{"compound": "Cd4 Hg2 S3 Se2 Te1", "space_group": "Cm", "system": "under biaxial strain of -3.6% in the (001) plane, other dimensions fixed", "method": "TPSS", "remark": "doubtful: the gap is so narrow that the bands may be crossed or inverted", "calculated minimum direct band gap [eV]": 0.034}